DFT results

Crystal & Space group & Theory & Volume per atom [Å^3/atom] \\
\hline
monoclinic ordered Al0.5Ga1.5O3 & Cm, No. 8 & PET-OMAD-S (machine-learned potential) & 10.2 \\